Calculated properties

[GGA-PBEsol] TlNiInF6 [P312], on the lattice of TlNiGaF6: magnetic moment = 0.22 μ_B/atom